Calculations on trigonal Rh9 Ta2 Zr1 (P-3m1, no. 164) (uniaxially strained by +2% along [11-20], zero transverse strain) with HSE yield a density of states within about 0.4 eV of the Fermi energy of 0.422 states/eV per atom, a strain energy of 8.640 meV atom⁻¹ and a uniaxial stress (+ tensile, − compressive) of 9.311 GPa.
With LDA, we obtain for Zr3C (C2/m) a density of states within about 0.4 eV of the Fermi energy of 0.884 states/eV per atom.
Calculations on Al2Sn2Se3S (Fmm2) with LAK yield a density of states within about 0.4 eV of the Fermi energy of 0.284 states/eV per atom.
With r²SCAN, we obtain for tetragonal Co1 N1 Ni2 Ti1 (P4/mmm, no. 123) (remark: doubtful) a density of states within about 0.4 eV of the Fermi energy of 0.884 states/eV per atom, a spin polarisation near the Fermi level of -58.11 %, a highest Γ-point phonon frequency of the simulation cell of 641.6 1/cm and a largest on-site spin moment of 1.376 Bohr magnetons.
Calculations on cubic Fe2 La1 O6 Sr1 (Fm-3m, no. 225) with r2SCAN+rVV10 yield a density of states within about 0.4 eV of the Fermi energy of 0.239 states/eV per atom, a spin polarisation near the Fermi level of -19.57 % and a largest on-site spin moment of 3.432 Bohr magnetons.
Calculations on monoclinic Ag4 Au1 Sn1 (C2, no. 5) with HSE yield a density of states within about 0.4 eV of the Fermi energy of 0.227 states/eV per atom.
Calculations on orthorhombic B2 C2 Cd1 (Pnnm, no. 58) with SOGGA yield a density of states within about 0.4 eV of the Fermi energy of 0.114 states/eV per atom and a highest Γ-point phonon frequency of the simulation cell of 1101 1/cm.
With LDA, we obtain for trigonal Nb2 Re1 S8 Zr1 (P3m1, no. 156) a density of states within about 0.4 eV of the Fermi energy of 0.617 states/eV per atom and a largest on-site spin moment of 0.001 Bohr magnetons.
With HSE, we obtain for CuAu-I-type MnPd (+1% biaxial strain in (001), no Poisson relaxation) a density of states within about 0.4 eV of the Fermi energy of 0.245 states/eV per atom, a highest Γ-point phonon frequency of the simulation cell of 201.8 1/cm, a largest on-site spin moment of 4.541 Bohr magnetons, a strain energy of 2.377 meV atom⁻¹ and a mean in-plane stress σ∥ (positive = tensile) of 2.431 GPa. In the lab, unstrained MnPd (CuAuI type, P4/mmm) shows an ordered moment of 4.4 μB (for Mn, 298 K, neutron diffraction).
With r2SCAN+SOC, we obtain for LaZnAl (Imm2) a density of states within about 0.4 eV of the Fermi energy of 0.517 states/eV per atom.
With HSE03, we obtain for W2TiMoSe8 (Pmm2) a density of states within about 0.4 eV of the Fermi energy of 0.231 states/eV per atom.
Calculations on rhombohedral Bi1 Fe1 La3 (R3m, no. 160) with HSE yield a density of states within about 0.4 eV of the Fermi energy of 0.615 states/eV per atom.
Calculations on orthorhombic Co1 Pt1 Ti1 W1 (Pmmm, no. 47) with r2SCAN+rVV10 yield a density of states within about 0.4 eV of the Fermi energy of 0.800 states/eV per atom.
Calculations on orthorhombic titanium monotelluride (Pnma, no. 62) with LDA+SOC yield a density of states within about 0.4 eV of the Fermi energy of 0.755 states/eV per atom.
Calculations on trigonal O8 Re2 W1 (P-3m1, no. 164) with GGA-PBEsol yield a density of states within about 0.4 eV of the Fermi energy of 0.334 states/eV per atom.
Calculations on tetragonal Al1 Cu1 W1 (P4/nmm, no. 129) with BEEF-vdW yield a density of states within about 0.4 eV of the Fermi energy of 0.429 states/eV per atom.
With r²SCAN, we obtain for tetragonal Ga1 In5 Rh4 Ru2 (I4mm, no. 107) (uniaxial [110] strain of +3%) a density of states within about 0.4 eV of the Fermi energy of 0.395 states/eV per atom, a strain energy of 6.430 meV atom⁻¹ and a uniaxial stress (+ tensile, − compressive) of 4.134 GPa.
Calculations on orthorhombic Ca1 In2 Pt1 (Cmcm, no. 63) with r²SCAN yield a density of states within about 0.4 eV of the Fermi energy of 0.380 states/eV per atom.
Calculations on monoclinic Mo1 Re2 S5 Te1 (Cm, no. 8) with rev-vdW-DF2 yield a density of states within about 0.4 eV of the Fermi energy of 0.519 states/eV per atom.
With r²SCAN, we obtain for orthorhombic Mo2 Nb1 Ta4 (Cmmm, no. 65) a density of states within about 0.4 eV of the Fermi energy of 0.855 states/eV per atom, a highest Γ-point phonon frequency of the simulation cell of 313.0 1/cm and a Ta4Nb3–Ta4Mo3 mixing energy (P6/mmm endmembers as reference) of -5.634 meV atom⁻¹.
With HSE, we obtain for orthorhombic ordered Hf0.25Zr0.75Pd2 (Immm, no. 71) a density of states within about 0.4 eV of the Fermi energy of 0.426 states/eV per atom.
Calculations on orthorhombic Au1 Br2 Cl2 K2 (Cmmm, no. 65) with r²SCAN (remark: doubtful: a missing or small moment may come from starting with too little spin, or none) yield a density of states within about 0.4 eV of the Fermi energy of 0.327 states/eV per atom.
Calculations on monoclinic Se8 Sn3 Ta1 (P2/m, no. 10) with r2SCAN+D3(BJ) yield a density of states within about 0.4 eV of the Fermi energy of 0.193 states/eV per atom.
With GW (G0W0 from PBEsol), we obtain for body-centered cubic vanadium a density of states within about 0.4 eV of the Fermi energy of 1.635 states/eV per atom.
Calculations on monoclinic Se5 Sn1 Te1 W2 (Cm, no. 8) with rVV10 yield a density of states within about 0.4 eV of the Fermi energy of 0.357 states/eV per atom.
With GGA-PBEsol, we obtain for triclinic B2 Ga1 O1 S5 Sr1 (P1, no. 1) a density of states within about 0.4 eV of the Fermi energy of 0.185 states/eV per atom, a Hill shear modulus of 19.50 GPa, a Young's modulus (Voigt–Reuss–Hill average) of 51.60 GPa, a highest Γ-point phonon frequency of the simulation cell of 1251 1/cm, a polycrystalline Poisson's ratio ν (Hill average) of 0.323 and a longitudinal sound speed in the polycrystalline material of 4.843 km/s.
Calculations on orthorhombic Fe1 In1 Nb1 Ni1 (Imm2, no. 44) with r²SCAN yield a density of states within about 0.4 eV of the Fermi energy of 0.576 states/eV per atom, a spin polarisation near the Fermi level of -19.61 %, a highest Γ-point phonon frequency of the simulation cell of 232.4 1/cm and a largest on-site spin moment of 2.030 Bohr magnetons.
Calculations on ZrW3O8 (P1) with rSCAN yield a density of states within about 0.4 eV of the Fermi energy of 0.353 states/eV per atom.
With r2SCAN+SOC, we obtain for IrRh (R-3m) a density of states within about 0.4 eV of the Fermi energy of 1.127 states/eV per atom.
Calculations on tetragonal Ni2 O7 Pb1 Sn2 (I4/mmm, no. 139) (constrained to the BaNi2Sn2O7 lattice) with optPBE-vdW yield a density of states within about 0.4 eV of the Fermi energy of 0.110 states/eV per atom, a spin polarisation near the Fermi level of 6.80 % and a largest on-site spin moment of 1.561 Bohr magnetons.
Calculations on tetragonal Ca1 Ge1 Ru2 Si1 Sr1 (P4mm, no. 99) with r²SCAN yield a density of states within about 0.4 eV of the Fermi energy of 0.384 states/eV per atom, a highest Γ-point phonon frequency of the simulation cell of 370.4 1/cm and a SrCaRu2Ge2–SrCaRu2Si2 mixing energy (P4mm endmembers as reference) of -4.358 meV atom⁻¹.
Calculations on MgNi3Sc4 (Im-3m) with GGA-PBEsol yield a density of states within about 0.4 eV of the Fermi energy of 0.704 states/eV per atom, a Hill shear modulus of 49.99 GPa, a Young's modulus (Voigt–Reuss–Hill average) of 127.7 GPa, a highest Γ-point phonon frequency of the simulation cell of 387.4 1/cm, a MgSc–NiSc mixing energy (Pm-3m endmembers as reference) of 100.2 meV atom⁻¹ and a polycrystalline Poisson's ratio ν (Hill average) of 0.277.